Simulation summary

| Compound | Method | Theoretical energy band gap [eV] |
|---|---|---|
| langasite Ba3Fe3O14Si2Ta | HSE | 4.15 |